Calculated properties

Sr3CaZn2N4 in Amm2
functional: DFT (PBEsol)
aggregate shear-wave velocity V$_S$: 2.925 km/s
θ$_D$^el: 370.4 K